Calculated properties

According to HSE06 hybrid DFT, the N<sub>O</sub>-Si<sub>Y</sub> complex in C-type yttrium sesquioxide (charge +3, spin 1/2, on the Y site with 6 O at a mean 2.28 Å, about C1 symmetry, nucleus: Y with 6 O at 2.18 to 2.47 Å, 3.37 Å from the atom with the most spin) (remark: the isotropic part lacks core polarization) has a smallest-magnitude principal component of A(⁸⁹Y) of -5.03 MHz, a ⁸⁹Y HFC principal value (middle in magnitude) of -5.09 MHz and a ⁸⁹Y hyperfine A-tensor eigenvalue of largest magnitude of -7.63 MHz.

At the HSE06 hybrid DFT level, the N<sub>O</sub>-Y<sub>Hf</sub> complex in ordered Hf<sub>0.5</sub>Zr<sub>0.5</sub>O<sub>2</sub> (Pc, monoclinic) (polar orthorhombic phase, Hf and Zr in alternate (001) planes, charge +3, spin 1/2, on the O site with 2 Hf and 1 Zr at a mean 2.11 Å, about C1 symmetry, nucleus: Y with 7 O at 2.09 to 2.77 Å and 1 N at 2.34 Å, part of the defect, 2.34 Å from the atom with the most spin) (remark: the isotropic part lacks core polarization) shows a smallest-magnitude principal component of A(⁸⁹Y) of -0.40 MHz, a ⁸⁹Y HFC principal value (middle in magnitude) of -0.52 MHz and a ⁸⁹Y hyperfine A-tensor eigenvalue of largest magnitude of -9.99 MHz.